Calculated properties

Formula; Space group; Method; Hole mass (harmonic mean over directions) [m_e]
LuTaN2O; Ima2; SG4; 1.411
AuSbSe2; R-3m, #166; LDA; 0.516